Compound & Space group & Case & Theory & Hydrogen adsorption energy in the random phase approximation [eV] \\
\hline
NiCuZn & Cmmm & (311) surface, sites: 1 & RPA, on RPBE's structures & -0.55 \\
D024 ZrPd3 & P63/mmc & (0001) surface & RPA, on RPBE's structures & -0.57 \\